Simulation summary

crystal & symmetry & system & method & remark & result \\
\hline
tetragonal KLiCrO$_4$(100) & I-4 & film thickness 13.8 Å & HSE12s & - & calculated band gap 4.65 eV \\
rhombohedral Na$_2$TlBiI$_6$ & R3 & V$_\text{I}^{0}$ (site 1 of 2), supercell of 30 atoms & HSE06 hybrid DFT & - & calculated widest gap near the Fermi level 1.500 eV; calculated gap between filled and empty levels 1.500 eV; net spin moment of the cell 1 μB; largest spin moment on one atom 0.418 μB \\
trigonal Fe$_2$Co$_3$Pd$_3$(11-20) & P3m1 & film thickness 6.6 Å & HISS & doubtful: it includes the strain energy of another functional's geometry & surface energy 1.70 J/m² \\
orthorhombic Ni$_2$MoGe$_3$ & Pmc2$_1$ & - & BEEF-vdW & - & density of states within about 0.4 eV of the Fermi level 0.332 states/eV per atom \\
cubic Ba$_2$CaFeO$_6$(110) & Fm-3m & film thickness 11.5 Å & HSE06 hybrid DFT & doubtful & electron affinity 4.36 eV \\
orthorhombic SrAgBi(010) & Pnma & film thickness 9.9 Å & DFT (PBEsol) & - & work function 3.52 eV \\
HfZr4Ag & P4/mmm & (110) surface, 4.4 Å film & HISS & - & density of states within about 0.2 eV of the Fermi level 0.916 states/eV per atom \\
Nb5Se4 & I4/m & - & MVS & - & density of states within about 0.2 eV of the Fermi level 0.528 states/eV per atom \\